Computed values

According to LDA, CaPbSn₂F₄I₄ (P4mm, no. 99) (2/2 superlattice) has an average electron effective mass of 0.43 m0.